rhombohedral rubidium silver fluoride RbAgF2 [No. 166] by vdW-DF2 -> conduction-band effective mass 0.93 m₀
rhombohedral cadmium germanium nitride [No. 166] by PET-OMat-S (machine-learned potential) -> atomic volume 16.9 Å3/atom
trigonal In5AlP4As2 [No. 156], +2.4% biaxial strain in the (0001) plane by HSE -> theoretical minimum direct energy gap 1.144 eV, strain energy 13.05 meV per atom, average of the two in-plane principal stresses (tension taken as positive) 3.276 GPa
tetragonal InGeGaTe3 [No. 107], +2% biaxial strain in the (100) plane, other dimensions held by GGA-PBEsol (remark: doubtful: the average over energy may be far from the value at the Fermi level itself, and can even change the other way) -> DOS within ~0.2 eV of EF 0.374 states/eV per atom
β-CoGa by PET-OMAD-S (machine-learned potential) -> arithmetic mean of the Voigt and Reuss shear moduli 61.05 GPa, Hill Young's modulus EH 164.7 GPa, stiffness matrix element C11 214.0 GPa, stiffness matrix element C12 165.2 GPa, stiffness matrix element C44 110.9 GPa, Poisson's ratio (Voigt–Reuss–Hill average) 0.349
monoclinic magnesium silver aluminum telluride MgAgAlTe3 [No. 8] by HSE (remark: without LO-TO splitting) -> highest phonon wavenumber at q = 0 (without LO–TO splitting) 335 cm^-1
cubic Ca-Mg-Ag-Eu compound CaMgAgEu [No. 216] by r²SCAN (remark: not the ground state) -> min. optical phonon freq. at Γ (imag. as negative) 58.10 cm^-1
monoclinic strontium calcium cadmium selenide SrCa4CdSe6 [No. 12] by HSE -> atomic volume 26.5 Å3/atom
BaSrCdB2O6 [Cm] by HSE -> atomic volume 13.1 Å3/atom
monoclinic Y6C3Se2S [No. 12] by HSE -> min. optical phonon freq. at Γ (imag. as negative) 122.5 cm^-1
Mg3Hf2TiIr3Ga3 [Imm2] by HSE -> E_form -0.68 eV atom⁻¹
tetragonal ordered Mg0.5Zn0.5Te [No. 122] by r²SCAN -> theoretical bandgap 2.42 eV